Experimentally, BaFeO3 (perovskite type) has a density of 6.303 g/cm³ (X-ray cell volume).
Q: What does r2SCAN+U give for BaFeO3 [P63mc]?
A: The theoretical density is 6.11 g/cc and the decomposition energy (negative if stable) is 19 meV per atom.

Task: estimate the GGA-PBE result for Hf4 O11 Y2 [Cm].
Answer: theoretical density 8.21 g/cc and cohesive energy per atom 7.47 eV atom⁻¹

Task: estimate the GGA-PBE result for La3 Mg1 [Pm-3m].
Answer: theoretical density 5.43 g/cc, decomposition energy (negative if stable) 33 meV per atom, cohesive energy per atom 3.58 eV atom⁻¹ and density of states at the Fermi level 1.36 per eV per atom

Task: estimate the r²SCAN result for Cd1 Zn1 Zr2 [Fm-3m].
Answer: theoretical density 7.47 g/cc, decomposition energy (negative if stable) 46 meV per atom, cohesive energy per atom 3.66 eV atom⁻¹ and density of states at the Fermi level 0.16 per eV per atom

As measured, LaN (Fm-3m) has a density of 6.73 g/cm³.
Q: What does r²SCAN give for rock-salt LaN [Fm-3m]?
A: The theoretical density is 6.80 g/cc.

Q: What does GGA-PBE give for K2Cu2TiSe4 [Cm]?
A: The theoretical density is 3.91 g/cc, the decomposition energy (negative if stable) is -51 meV per atom and the cohesive energy per atom is 3.67 eV atom⁻¹.

Experimentally, O2 Pb1 (P42/mnm) has a cohesive energy of 970.7 kJ/mol (298.15 K, atomisation enthalpy at 298 K). Experimentally, O2 Pb1 (plattnerite, P42/mnm) has a density of 9.375 g/cm³ (given as specific gravity).
Q: What does r²SCAN give for O2 Pb1 [Pnma]?
A: The theoretical density is 10.57 g/cc, the decomposition energy (negative if stable) is 132 meV per atom and the cohesive energy per atom is 3.67 eV atom⁻¹.

Task: estimate the r2SCAN+rVV10 result for Al1 Mg2 N4 Sb1 [Pc].
Answer: theoretical density 4.20 g/cc, decomposition energy (negative if stable) -21 meV per atom and cohesive energy per atom 4.54 eV atom⁻¹

Task: estimate the r²SCAN result for Mn2Co2Ge [R-3m].
Answer: theoretical density 8.15 g/cc, cohesive energy per atom 4.12 eV atom⁻¹ and density of states at the Fermi level 0.37 per eV per atom

Task: estimate the r²SCAN result for P1 Ru1 Y1 [P4/nmm].
Answer: theoretical density 6.79 g/cc and cohesive energy per atom 5.70 eV atom⁻¹

Task: estimate the r²SCAN result for Tb4N2Se3 [C2/m].
Answer: theoretical density 7.17 g/cc

Task: estimate the r2SCAN+U result for Rb2Li3Mn3O8 [F222].
Answer: theoretical density 2.64 g/cc

Q: What does r2SCAN+rVV10 give for Cr1 F1 O5 V3 [P1]?
A: The theoretical density is 4.96 g/cc, the decomposition energy (negative if stable) is 31 meV per atom and the cohesive energy per atom is 6.00 eV atom⁻¹.

Q: What does r²SCAN give for BaCu2S2 [P-3m1]?
A: The theoretical density is 5.44 g/cc and the cohesive energy per atom is 4.18 eV atom⁻¹.

Task: estimate the r2SCAN+rVV10 result for C1 N4 Zr2 [P-3m1].
Answer: theoretical density 4.76 g/cc, decomposition energy (negative if stable) -70 meV per atom and cohesive energy per atom 6.88 eV atom⁻¹

Task: estimate the r2SCAN+rVV10 result for cubic perovskite CsEuCl₃.
Answer: theoretical density 3.74 g/cc, decomposition energy (negative if stable) 17 meV per atom and cohesive energy per atom 4.04 eV atom⁻¹

Experiment gives Ge1 Pb1 S3 (P21/c) a density of 5.05 g/cm³ (monoclinic).
Q: What does GGA-PBE give for Ge1 Pb1 S3 [P2₁/c]?
A: The theoretical density is 4.56 g/cc, the decomposition energy (negative if stable) is -6 meV per atom and the cohesive energy per atom is 3.61 eV atom⁻¹.

Q: What does r²SCAN give for CsZn2(BO3)F2 [R32]?
A: The theoretical density is 3.80 g/cc, the decomposition energy (negative if stable) is 14 meV per atom and the cohesive energy per atom is 4.61 eV atom⁻¹.

Task: estimate the r²SCAN result for Al3 La2 Th1 [P6₃/mmc].
Answer: theoretical density 6.06 g/cc, decomposition energy (negative if stable) 105 meV per atom, cohesive energy per atom 4.43 eV atom⁻¹ and density of states at the Fermi level 0.63 per eV per atom

Task: estimate the GGA-PBE result for Hg1 Li2 O2 [I4/mmm].
Answer: theoretical density 5.58 g/cc and cohesive energy per atom 3.32 eV atom⁻¹

Task: estimate the r2SCAN+rVV10 result for I6 La1 Rb1 Sr1 [P312].
Answer: theoretical density 3.98 g/cc, decomposition energy (negative if stable) 61 meV per atom and cohesive energy per atom 3.52 eV atom⁻¹

Experiment gives LiVO3 (C2/c) a density of 3.005 g/cm³ (single crystal, Archimedes).
Task: estimate the r2SCAN+U result for LiVO3 [C2/m] (no spin).
Answer: theoretical density 3.04 g/cc

Task: estimate the GGA-PBE result for Ba2 O6 Sb1 Tl1 [Fm-3m].
Answer: theoretical density 7.48 g/cc, decomposition energy (negative if stable) -9 meV per atom, cohesive energy per atom 4.56 eV atom⁻¹ and density of states at the Fermi level 0.06 per eV per atom

Task: estimate the r2SCAN+rVV10 result for γ-CsSnBr₃.
Answer: theoretical density 4.30 g/cc, decomposition energy (negative if stable) 0 meV per atom and cohesive energy per atom 3.09 eV atom⁻¹